Sc₈TaSbS₄ (Amm2, no. 38) by r²SCAN -> energy of formation -1.32 eV per atom
SrNiSi2 (R-3m) by LDA (remark: doubtful: it includes the strain energy of another functional's geometry) -> energy of formation -0.62 eV per atom
In4AlSb5 (I-4m2) by HSE -> energy of formation -0.23 eV per atom
NaScAs₂O₇ (C2, no. 5) by r²SCAN -> energy of formation -2.15 eV per atom
La₃Al₄Ge₂ (C2/m, no. 12) by r²SCAN (remark: doubtful: it includes the strain energy of another functional's geometry) -> energy of formation -0.71 eV per atom
SnCSi₈ (Cm, no. 8) by r²SCAN+rVV10 (remark: doubtful: it includes the strain energy of another functional's geometry) -> energy of formation 0.19 eV per atom
ScPt2Zn (P4/mmm) by OFR2 (remark: doubtful: it includes the strain energy of another functional's geometry) -> energy of formation -0.97 eV per atom
RbGeH3 (P21/m) by GGA-PBEsol -> energy of formation -0.16 eV per atom
PdCuSn (I4/mmm, no. 139) by r²SCAN+SOC -> energy of formation -0.23 eV per atom
Hf₆NO (R3̄, no. 148) by SevenNet-l3i5 (machine-learned potential) -> energy of formation -1.15 eV per atom
Nb2Pt (I4/mcm) by GGA-PBEsol -> energy of formation -0.40 eV per atom
W2Mo3S9Se (Cm), sheet, 1 layer by r²SCAN+D3(BJ) -> energy of formation -0.92 eV per atom